{"formula": "single W adatom at a type-A step edge (square microfacet) of Rh(111)", "xc": "PBEsol", "remark": "the same calculation in r2SCAN+rVV10 missed its lab check on metal adatoms; one such structure, met by chance", "adsorption energy of the atom from vacuum, after it has incorporated into or reconstructed the surface [eV]": -9.185}
{"formula": "one Zr adatom on adsorbate-free anatase TiO₂(101)", "xc": "r²SCAN+rVV10", "remark": "this method missed its lab check on metal adatoms; one such structure, met by chance", "adsorption energy of the atom from vacuum, after it has incorporated into or reconstructed the surface [eV]": -7.691}
{"formula": "one adsorbed Mo atom on a (111)-oriented Au substrate compressed by 1.5% along both in-plane directions", "xc": "r²SCAN+rVV10", "remark": "this method missed its lab check on metal adatoms; one such structure, met by chance", "adsorption energy of the atom from vacuum, after it has incorporated into or reconstructed the surface [eV]": -3.460}
{"formula": "N/InAs(110) (single adatom, bare surface)", "xc": "r²SCAN+rVV10", "remark": "not checked against measurements; one such structure, met by chance", "adsorption energy of the atom from vacuum, after it has incorporated into or reconstructed the surface [eV]": -2.784}